Computed values

Y2BiO2 [I4/mmm], (101) surface, 11.1 Å film by r²SCAN => γ_surf 0.99 J/m²
PdPt [P4/nmm], (100) surface, 5.5 Å film by LDA => γ_surf 2.38 J/m²
tetragonal TiCrN2 (titanium chromium nitride) [P4/mmm] by GGA-PBEsol => a 2.940 Å, c 4.132 Å
orthorhombic SrZrTe6 (strontium zirconium telluride) [Amm2] by PBE+D3(BJ) => volume 29.0 A^3/atom
cubic Ca-Hf-Ir-Zn compound CaHfIrZn(110) surface [F-43m], slab thickness = 9.4 Å by PET-MAD-S 1.6 (machine-learned potential) => γ_surf 0.84 J/m²
orthorhombic LaYTe6 (lanthanum yttrium telluride) [Amm2], isolated sheet, thickness 1 layer by PBE+D3(BJ) => E_vac − EF 4.84 eV
tetragonal Al2NP(100) surface [P-4m2], slab thickness = 16.0 Å by GGA-PBE => γ_surf 0.80 J/m²
LaCrGe3 [P63/mmc], W substituting for Cr, 25% W by LDA => N(E) within ~0.4 eV of EF 0.483 states/eV per atom, spin polarization ratio near the Fermi energy 6.31 %, net μ_spin per cell 4.053 Bohr magnetons, maximum site-projected spin moment 1.363 Bohr magnetons
C54 TiSi2 [Fddd], (100) surface, 9.5 Å film by r2SCAN+D3(BJ) => γ_surf 2.60 J/m²
rhombohedral GaAlO3 (gallium aluminum oxide) [R-3], (0001) surface plane, slab thickness = 17.9 Å by GGA-PBEsol => E_vac − E_VBM 6.54 eV
rhombohedral GeBi2Te4 [R-3m], antimony substituting for germanium, on 1 of 4 sublattice sites by rev-vdW-DF2 => substitution energy 0.46 eV
monoclinic YGaAlN3 (yttrium gallium aluminum nitride) [P2_1] by HSE06@PBE => calculated E_gap 3.79 eV
MoRu2Al [Fm-3m], (110) surface, 4.3 Å film by GGA-PBEsol => γ_surf 2.37 J/m²
monoclinic ordered YTa0.5Nb0.5O4 [C2], neutral interstitial oxygen, pure-element reservoirs, 24-atom supercell by GGA-PBE => ΔEf 1.52 eV
wurtzite GaSb(11-20) surface [P6_3mc], slab thickness = 4.4 Å by revPBE => conduction band minimum below the vacuum level 3.64 eV [lab value: GaSb (zinc blende, F-43m): electron affinity = 4.06 eV]
cubic ordered Zn0.5Cd0.5Rh2O4 [F-43m] by r²SCAN (remark: doubtful: it includes the strain energy of another functional's geometry) => ΔHf -1.11 eV atom⁻¹